At the HSE06 level, Sb2Ga2NAs3 (P3m1, No. 156) shows a density of states within about 0.2 eV of the Fermi energy of 0.151 states/eV per atom.
At the HSE06 level, ordered In0.6Al0.4P0.6Sb0.4 (Imm2, No. 44) shows a computed VBM–CBM gap of 1.16 eV.
According to HSE06, Li7Cu (Cmmm, No. 65) (shear strain of +4.5% between the [010] and [100] directions) (remark: doubtful: it relaxed to a cell whose proportions differ from the given one's by over 8%) has a computed VBM–CBM gap of 0.00 eV.
According to HSE06, Pt4In (Imma, No. 74) (remark: doubtful) has a density of states within about 0.2 eV of the Fermi energy of 0.437 states/eV per atom.
At the MACE-MPA-0 (machine-learned potential) level, LaNiAl (C2/m) shows a modulus of rigidity (Hill average) of 24.92 GPa, an E_VRH of 65.28 GPa, an isotropic Poisson ratio (VRH) of 0.310, a polycrystalline longitudinal elastic wave velocity v_l of 3.921 km s⁻¹, a transverse sound velocity v_t of the polycrystalline aggregate of 2.058 km s⁻¹ and a Debye temperature from elastic constants of 247.8 K. In the lab, LaNiAl (phase not stated) shows a Debye temperature of 228 K (calorimetric, heat capacity).
According to PBEsol, Zr2CrMnCo2 (Cmcm, No. 63) (under biaxial strain of +1.5% in the (100) plane) (remark: doubtful) has a computed VBM–CBM gap of 0.00 eV.
At the TASK level, AsS2 (P42nm, No. 102) shows a density of states within about 0.4 eV of the Fermi energy of 0.187 states/eV per atom.
At the DD-r²SCANH level, PbHfN2O8 (P-3, No. 147) shows a computed smallest direct gap of 6.618 eV.
According to r2SCAN, LaY2B6 (R-3m, No. 166) (under biaxial strain of +3% in the (0001) plane) has a volume of 13.4 Å^3/atom.
At the HISS level, IrNi (I41/amd) shows a density of states within about 0.2 eV of the Fermi energy of 0.632 states/eV per atom and a mean Fermi velocity ⟨v_F⟩ of 5.031 10⁵ m/s.
At the optPBE-vdW level, WMoRuCo5 (C2, No. 5) (uniaxially strained by -2.4% along [010]) shows a density of states within about 0.4 eV of the Fermi energy of 0.924 states/eV per atom.
According to r2SCAN, strontium chromium rhenium oxide (Fm-3m, No. 225) (remark: doubtful) has a density of states within about 0.2 eV of the Fermi energy of 0.263 states/eV per atom, a spin polarization P close to the Fermi level of -100 % and a max. atomic spin moment m_s of 2.575 μB.